Computed values

Compound & Space group & Theory & net magnetization [μB/atom] \\
\hline
ordered Ba0.8125Sr0.1875 & Amm2, #38 & DFT (r2SCAN) & 0.03 \\
Ba2NbO6Ti & Fm-3m, #225 & r2SCAN+U & 0.06 \\
Ag7Cr & Fm-3m, #225 & DFT (r2SCAN) & 0.57 \\
Cl8Cu2NaZr & P-1, #2 & r2SCAN+rVV10 & 0.08 \\
Na2CrRh2Se6 & C2/m & DFT (r2SCAN) & 0.21 \\
Mn3Pt2Rh3 & Cmmm, #65 & DFT (r2SCAN) & 0.00 \\
C2Ce5Cl9 & P-1, #2 & r2SCAN+U & 0.06 \\
CuMnPtRh & F-43m, #216 & DFT (r2SCAN) & 0.00 \\
Ge5La8Se & I-4, #82 & DFT (r2SCAN) & 0.12 \\
barium superoxide & C2, #5 & DFT (r2SCAN) & 0.00 \\
Rb3Mn2I2Cl5 & I4/mmm & r2SCAN+U+rVV10 & 0.00 \\
HfTaRu2 & P4/mmm & DFT (r2SCAN) & 0.09 \\
Cl5MgMnRb & C2/c, #15 & r2SCAN+U+rVV10 & 0.00 \\
Mg2Ru2Ge & P4/mbm & DFT (r2SCAN) & 0.12 \\
Cr2Rh5 & C2/c, #15 & DFT (r2SCAN) & 0.00 \\
Co3GaZr2 & P6_3/mmc, #194 & DFT (r2SCAN) & 0.00 \\